Computed values

| Crystal | Symmetry | Theory | Mass that the first step gives off as O2 [%] |
|---|---|---|---|
| KO₂Sn | P1̄ | r2SCAN | 4.2 |
| MnO₄Sn | Cmmm | r²SCAN+U | 3.4 |